First-principles data

| formula | theory | d$_{min}$(C–Ru), adsorbate C to surface Ru [Å] | d$_{min}$(N–Ru), adsorbate N to surface Ru [Å] | longest C–C bond in the adsorbed species [Å] | length of the C–N bond in the adsorbed state [Å] |
|---|---|---|---|---|---|
| CH$_3$C(C)(CH$_3$)NH$_2$ on the (0001) surface of ruthenium | rev-vdW-DF2 | 1.99 | 2.20 | 1.53 | 1.51 |